Crystal & Symmetry & Method & Result \\
\hline
hexagonal MnCo$_{3}$ & #194 & DFT (r2SCAN) & mass per unit volume 8.302 g cm⁻³; mean distance to the closest neighbouring atom 2.486 Å; lattice constant a 4.990 Å; cell length c 4.299 Å; minimum nearest-neighbour distance for Co 2.484 Å \\
trigonal La$_{6}$Co$_{2}$Pd & #163 & DFT (r2SCAN) & mass per unit volume 5.917 g cm⁻³; mean distance to the closest neighbouring atom 2.776 Å; lattice constant a 7.133 Å; cell length c 13.47 Å \\
trigonal ReTi$_{2}$S$_{2}$Se$_{4}$ & #156 & r²SCAN+D3(BJ) & mass per unit volume 5.739 g cm⁻³; mean distance to the closest neighbouring atom 2.499 Å; lattice constant a 3.393 Å; cell length c 19.21 Å; mean distance d$_{avg}$ of the 6 nearest atoms from the Re site 2.415 Å \\
cubic Ba$_{2}$ScMoO$_{6}$ & #225 & DFT-PBEsol & mass per unit volume 6.333 g cm⁻³; mean distance to the closest neighbouring atom 2.158 Å; lattice constant a 8.126 Å; mean distance d$_{avg}$ of the 5 nearest atoms from the Ba site 2.874 Å \\
monoclinic Ta$_{2}$Pd$_{4}$Ag$_{3}$ & #12 & DFT-PBEsol & mass per unit volume 13.19 g cm⁻³; mean distance to the closest neighbouring atom 2.738 Å; lattice constant a 8.706 Å; b lattice parameter 3.914 Å; cell length c 8.533 Å; conventional unit-cell parameter β 105.9 ° \\
orthorhombic NbRuCo$_{2}$ & #38 & DFT-PBEsol & mass per unit volume 10.32 g cm⁻³; mean distance to the closest neighbouring atom 2.525 Å; lattice constant a 4.192 Å; b lattice parameter 5.265 Å; cell length c 9.095 Å; mean distance d$_{avg}$ of the 12 nearest atoms from the Ru site 2.608 Å \\
tetragonal RbKSc$_{2}$P$_{2}$O & #107 & DFT (r2SCAN) & mass per unit volume 3.031 g cm⁻³; mean distance to the closest neighbouring atom 2.593 Å; lattice constant a 4.329 Å; cell length c 17.10 Å; mean distance d$_{avg}$ of the 4 nearest atoms from the P site 2.764 Å \\
trigonal SrZn$_{2}$Te$_{3}$ & #164 & DFT (r2SCAN) & mass per unit volume 5.961 g cm⁻³; mean distance to the closest neighbouring atom 2.964 Å; lattice constant a 4.258 Å; cell length c 10.66 Å; mean distance d$_{avg}$ of the 6 nearest atoms from the Zn site 2.923 Å \\
cubic NaBiTa$_{2}$O$_{6}$ & #225 & DFT-PBEsol & mass per unit volume 8.947 g cm⁻³; mean distance to the closest neighbouring atom 2.166 Å; lattice constant a 8.001 Å; mean distance d$_{avg}$ of the 12 nearest atoms from the Bi site 2.829 Å \\
monoclinic AlGaO$_{3}$ & #15 & hybrid DFT (HSE06) & mass per unit volume 4.905 g cm⁻³; mean distance to the closest neighbouring atom 1.842 Å; lattice constant a 9.345 Å; b lattice parameter 8.473 Å; cell length c 5.003 Å; conventional unit-cell parameter β 98.34 ° \\
monoclinic PtAu$_{3}$Pd$_{3}$Al & #15 & DFT-PBEsol & mass per unit volume 15.32 g cm⁻³; mean distance to the closest neighbouring atom 2.732 Å; lattice constant a 5.628 Å; b lattice parameter 15.52 Å; cell length c 5.621 Å; conventional unit-cell parameter β 91.53 ° \\
monoclinic Rb$_{2}$PbSn$_{2}$Se$_{4}$ & #12 & hybrid DFT (HSE06) & mass per unit volume 5.160 g cm⁻³; mean distance to the closest neighbouring atom 2.885 Å; lattice constant a 18.05 Å; b lattice parameter 4.233 Å; cell length c 8.891 Å; conventional unit-cell parameter β 118.1 ° \\
monoclinic Rh$_{3}$CoCu$_{6}$Al$_{2}$ & #8 & DFT (r2SCAN) & mass per unit volume 8.907 g cm⁻³; mean distance to the closest neighbouring atom 2.496 Å; lattice constant a 13.15 Å; b lattice parameter 3.858 Å; cell length c 6.876 Å; conventional unit-cell parameter β 120.9 ° \\
monoclinic Ba$_{3}$Al$_{2}$GeSi & #12 & DFT (r2SCAN) & mass per unit volume 4.227 g cm⁻³; mean distance to the closest neighbouring atom 2.974 Å; lattice constant a 6.725 Å; b lattice parameter 19.99 Å; cell length c 6.725 Å; conventional unit-cell parameter β 99.98 ° \\
monoclinic Mg$_{2}$CdGeS$_{4}$ & #8 & rev-vdW-DF2 & mass per unit volume 3.946 g cm⁻³; mean distance to the closest neighbouring atom 2.563 Å; lattice constant a 5.335 Å; b lattice parameter 5.329 Å; cell length c 10.71 Å; conventional unit-cell parameter β 90.11 ° \\
orthorhombic MoRh & #51 & DFT (r2SCAN) & mass per unit volume 11.40 g cm⁻³; mean distance to the closest neighbouring atom 2.706 Å; lattice constant a 13.33 Å; b lattice parameter 2.727 Å; cell length c 4.782 Å; mean distance d$_{avg}$ of the 12 nearest atoms from the Mo site 2.736 Å \\